First-principles data

## tetragonal Ir5Mo4Mg(110) surface in P4/mmm, no. 123, d_slab = 3.9 Å
HSE results
electron work function: 4.58 eV

## trigonal CoV2BaO8(10-10) surface in P-3, no. 147, d_slab = 13.4 Å
LDA results
electron work function: 6.82 eV

## rhombohedral Co6Nb5Ta2(10-11) surface in R-3m, no. 166, d_slab = 12.6 Å
SG4 results
electron work function: 4.15 eV

## tetragonal CoIrMo2(110) surface in P4/mmm, no. 123, d_slab = 5.7 Å
MS0 results
electron work function: 4.49 eV

## tetragonal PdRh5(110) surface in P4/mmm, no. 123, d_slab = 7.6 Å
GGA-PBEsol results
electron work function: 5.24 eV

## trigonal Ni3Ru5(11-20) surface in P3m1, no. 156, d_slab = 4.0 Å
GGA-PBEsol results
electron work function: 4.51 eV

## tetragonal Pt2Fe(001) surface in I41/amd, no. 141, d_slab = 11.5 Å
GGA-PBEsol results
electron work function: 5.25 eV

## cubic AuSn(110) surface in Pm-3m, no. 221, d_slab = 14.8 Å
PBEsol+D3(BJ) results
electron work function: 4.34 eV

## orthorhombic Al3Ir(010) surface in Cmcm, no. 63, d_slab = 9.5 Å
LDA results
electron work function: 4.42 eV

## hexagonal In3RhIr2Mg3(10-10) surface in P-62m, no. 189, d_slab = 13.2 Å
HISS results
remark: doubtful: the k-mesh, or the interpolation on it, may be too coarse
electron work function: 4.13 eV

## hexagonal CoRu2Mo(11-20) surface in P-6m2, no. 187, d_slab = 8.1 Å
HSE results
electron work function: 4.04 eV

## hexagonal Mn3Ta2Si(10-10) surface in P63/mmc, no. 194, d_slab = 8.3 Å
r²SCAN results
remark: doubtful
electron work function: 4.59 eV

## SrGe, (001) film, about 10 Å thick, with Ba for the outermost Sr
r²SCAN results
electron work function: 2.34 eV

## MAX-phase AlTi2N(10-10) surface, d_slab = 7.7 Å
LDA results
electron work function: 3.91 eV

## orthorhombic PdRuO4(010) surface in Cmmm, no. 65, d_slab = 9.5 Å
GGA-PBEsol results
electron work function: 6.41 eV

## monoclinic Zn5Au(010) surface in P21/m, no. 11, d_slab = 12.0 Å
HSE results
electron work function: 3.94 eV

## monoclinic IrSbP(010) surface in P21/c, no. 14, d_slab = 9.3 Å
TM results
electron work function: 4.85 eV

## orthorhombic NiTaGe(100) surface in Pnma, no. 62, d_slab = 9.3 Å
r²SCAN results
electron work function: 4.86 eV

## tetragonal GaNi4Pt4(100) surface in I4/mmm, no. 139, d_slab = 7.8 Å
r²SCAN results
remark: doubtful
electron work function: 4.69 eV

## cubic InAuZr(110) surface in F-43m, no. 216, d_slab = 11.3 Å
GGA-PBEsol results
electron work function: 4.14 eV

## orthorhombic CuAgLa2(100) surface in Pmn21, no. 31, d_slab = 4.7 Å
HSE results
electron work function: 2.89 eV

## monoclinic InCuY4(100) surface in P21/m, no. 11, d_slab = 10.4 Å
HISS results
electron work function: 3.22 eV

## rhombohedral Al4AgLaGe2(10-10) surface in R-3m, no. 166, d_slab = 6.1 Å
r²SCAN results
electron work function: 3.96 eV

## Cd4HgO5 in I4/m, (001) surface, 4.7 Å film
r²SCAN results
electron work function: 5.11 eV

## TiVInC in P63mc, (11-20) surface, 7.6 Å film
GGA-PBEsol results
electron work function: 3.72 eV

## tetragonal RhIrW2(110) surface in P4/mmm, no. 123, d_slab = 7.7 Å
r²SCAN results
electron work function: 4.76 eV

## Sc5GaTe4 in I4/m, (110) surface, 12.9 Å film
r2SCAN+SOC results
electron work function: 3.31 eV

## tetragonal SnV7(100) surface in I4/mmm, no. 139, d_slab = 8.5 Å
r2SCAN+SOC results
electron work function: 4.57 eV

## Au8In in C2/m, (100) surface, 4.3 Å film
GGA-PBEsol results
electron work function: 5.13 eV

## Hg3Eu, (0001)-oriented film, ≈8-Å-thick layer
PBEsol+SOC results
remark: not the ground state
electron work function: 3.81 eV

## hexagonal Cr6ScGe6(10-11) surface in P6/mmm, no. 191, d_slab = 11.5 Å
LDA results
remark: doubtful: the cells may be in different spin or electronic states, so their differences needn't come from the stated change
electron work function: 4.82 eV

## cubic BiPtCe(110) surface in F-43m, no. 216, d_slab = 9.6 Å
LDA results
remark: doubtful
electron work function: 3.52 eV